Compound  Case  Theory  Remark  Result
the aqueous equilibrium [Co(C2H4NO2)(H2O)4]⁺ ⇌ [Co(C2H4NO2)(OH)(H2O)3] + H⁺  ligand, in any protonation state: glycinate  LC-ωPBE-D3(BJ)/SMD//B3LYP-D4 with no outer waters and a literature proton hydration energy  the same calculation in ωB97M-V/SMD missed its lab check; the method's mean absolute error on like measurements is 4.1 log units  acid ionization constant (pK_a) at 25 °C 13.0
proton dissociation step [Au(NH3)2(H2O)2]^3+ <=> [Au(NH3)2(OH)(H2O)]^2+ + H^+ in water  -  r2SCAN-D4/SMD//B3LYP-D4 with no outer waters and a literature proton hydration energy  the same calculation in ωB97M-V/SMD missed its lab check; the method's mean absolute error on like measurements is 4.0 log units  acid ionization constant (pK_a) at 25 °C -12.4
acid dissociation [Al(SO4)(H2O)5]⁺ ⇌ [Al(SO4)(OH)(H2O)4] + H⁺ in water  ligand, in any protonation state: sulfate  ωB97M-V/SMD//B3LYP-D4 with 12 explicit outer waters  this method missed its lab check; the method's mean absolute error on like measurements is 1.6 log units  acid ionization constant (pK_a) at 25 °C 6.0; standard Gibbs free energy change for the reaction at 25 °C 34.3 kJ mol⁻¹
ionization of [Ru(NH3)4(H2O)2]²⁺ in water to H⁺ and the conjugate base [Ru(NH3)4(OH)(H2O)]⁺  -  ωB97M-V/C-PCM//B3LYP-D4 with no outer waters and a literature proton hydration energy  the same calculation in ωB97M-V/SMD missed its lab check  acid ionization constant (pK_a) at 25 °C 13.2
reaction [Ce(C6H4O2)(H2O)6]⁺ ⇌ [Ce(C6H4O2)(OH)(H2O)4] + H2O + H⁺ in aqueous solution  ligand, in any protonation state: catecholate  r2SCAN-D4/SMD//B3LYP-D4 with 12 explicit outer waters  the same calculation in ωB97M-V/SMD missed its lab check; the method's mean absolute error on like measurements is 2.6 log units; Ce's f orbital was held fixed, which can move it by several kJ/mol  acid ionization constant (pK_a) at 25 °C 10.0
loss of H⁺ from C2H8O7P2 to give C2H7O7P2⁻ in water  ligand, in any protonation state: 1-hydroxyethane-1,1-diphosphonate  PBE0-D3(BJ)/SMD//B3LYP-D4 with 12 explicit outer waters  the method's mean absolute error on like measurements is 1.6 log units  acid ionization constant (pK_a) at 25 °C 2.7
the aqueous equilibrium [Ge(C6H4O2)(OH)3]⁻ + H2O ⇌ [Ge(C6H4O2)(OH)4]²⁻ + H⁺  ligand, in any protonation state: catecholate  LC-ωPBE-D3(BJ)/SMD//B3LYP-D4 with no outer waters and a literature proton hydration energy  the same calculation in ωB97M-V/SMD missed its lab check; the method's mean absolute error on like measurements is 4.1 log units  acid ionization constant (pK_a) at 25 °C 18.5
aqueous equilibrium [Ni(C4H5O6)(H2O)4]⁺ + H2O ⇌ [Ni(C4H4O6)(H2O)5] + H⁺  ligand, in any protonation state: L-tartrate  r2SCAN-D4/SMD//B3LYP-D4 with 12 explicit outer waters  the same calculation in ωB97M-V/SMD missed its lab check; the method's mean absolute error on like measurements is 2.6 log units  acid ionization constant (pK_a) at 25 °C 1.9
the aqueous equilibrium [Pd(C3H4N2)(H2O)3]²⁺ ⇌ [Pd(C3H4N2)(OH)(H2O)2]⁺ + H⁺  ligand, in any protonation state: pyrazole  r2SCAN-D4/SMD//B3LYP-D4 with no outer waters and a literature proton hydration energy  the same calculation in ωB97M-V/SMD missed its lab check; the method's mean absolute error on like measurements is 4.0 log units  acid ionization constant (pK_a) at 25 °C -2.2
reaction [Ga(C2H6O7P2)(OH)(H2O)3](aq) ⇌ [Ga(C2H5O7P2)(OH)(H2O)2]⁻(aq) + H2O + H⁺(aq)  ligand, in any protonation state: 1-hydroxyethane-1,1-diphosphonate  PBE0-D3(BJ)/SMD//B3LYP-D4 with 12 explicit outer waters  the same calculation in ωB97M-V/SMD missed its lab check; the method's mean absolute error on like measurements is 2.2 log units  acid ionization constant (pK_a) at 25 °C 3.5
acid dissociation [Pb(H2O)6]²⁺ ⇌ [Pb(OH)(H2O)4]⁺ + H2O + H⁺ in water  -  r2SCAN-D4/SMD//B3LYP-D4 with no outer waters and a literature proton hydration energy  the same calculation in ωB97M-V/SMD missed its lab check; the method's mean absolute error on like measurements is 4.0 log units  acid ionization constant (pK_a) at 25 °C 6.4
loss of H⁺ from C5H9NO2 to give C5H8NO2⁻ in water  ligand, in any protonation state: L-prolinate  PBE0-D3(BJ)/SMD//B3LYP-D4 with 12 explicit outer waters  the method's mean absolute error on like measurements is 1.6 log units  acid ionization constant (pK_a) at 25 °C 8.7